Simulation summary

compound; symmetry; system; theory; remark; result
alpha-quartz silica; P3₂21, trigonal; Al-on-Si substitution next to a C-on-O substitution; HSE06; "Al_Si–C_O(-3) is lower with its parts further apart; Al_Si–C_O(-3) may not be converged"; total magnetisation (charge state -3) 0 μB
monoclinic HfO2; P21/c; Ba on Hf's site next to C on O's site; HSE06; -; total magnetisation (charge state +1) 1 μB
silicon; -; substitutional Al atom next to a substitutional B atom; HSE06; -; total magnetisation (charge state 0) 0 μB
zircon (ZrSiO₄); -; F-on-O substitution next to a F-on-O substitution; HSE06; -; total magnetisation (charge state +2) 0 μB